r2SCAN with the gap of HSE06, with independent particles gives La3Si6N11 in P4bm, No. 100 a largest principal refractive index at 633 nm of 2.25.
r2SCAN with the gap of HSE06, with independent particles gives Ba2LuTaO6 in Fm-3m a largest principal refractive index at 633 nm of 2.06.
r2SCAN with the gap of HSE06, with independent particles gives Ta3O7F in Cmmm, No. 65 a largest principal refractive index at 633 nm of 2.45.
r2SCAN with the gap of HSE06, with independent particles predicts that Ba2BiTaO6 in C2/m, No. 12 has a largest principal refractive index at 633 nm of 2.27.